With r²SCAN+rVV10, we obtain for LuOI (#129) a lutetium 5d occupation number per atom of 1.4, an occupied Lu 5d band center relative to the valence band maximum of -3.47 eV, a lutetium 4f occupation number per atom of 14, an occupied Lu 4f band center relative to the valence band maximum of -3.30 eV, an oxygen 2p occupation number per atom of 4.9 and an occupied O 2p band center relative to the valence band maximum of -3.33 eV.
Calculations on Sr2PdIn8 (#123) with r²SCAN yield an Im ε_inter at ħω = 3 eV of 6.5 and an Im ε_inter at ħω = 5 eV of 4.1.
With r²SCAN+rVV10, we obtain for Na2Sr3Cl8 (C2/m) an electron effective mass for density of states calculations of 0.45 m0, an electron effective density of states (Nc) at room temperature of 7.6e+18 per cm³, an energy separation to the next conduction band of 0.51 eV, a hole effective mass of 4.2 m0, a hole DOS mass m_dh of 6.7 m0 and a N_v at room temperature of 4.4e+20 per cm³.
With r²SCAN, we obtain for NaTlPb2Cl6 (#146) a bandgap (r2SCAN, SOC not included) of 3.72 eV.
Calculations on MgHfZrZn (#99) with r²SCAN yield a C11 of 131 GPa, a C12 of 37.3 GPa, a C13 of 71.2 GPa, a C33 of 113 GPa, a C44 of 70.5 GPa and a C66 of 29.5 GPa.
With r²SCAN, we obtain for NiPt2Au (#123) a Bader volume averaged over Ni sites of 9.5 Å³, a Bader volume averaged over Pt sites of 16.6 Å³ and a Bader volume averaged over Au sites of 16.4 Å³.
With r²SCAN, we obtain for MnFe4B2P (#140) a log-log slope of magnetic moment versus volume of 1.33 and a bulk modulus of 195 GPa.
With r²SCAN+U shifted to the HSE06 gap, we obtain for FrFeCr2O8 (P-3) a refractive index for 589 nm light polarised normal to the c axis of 2.17 and a refractive index for 589 nm light polarised parallel to the c-axis of 2.15.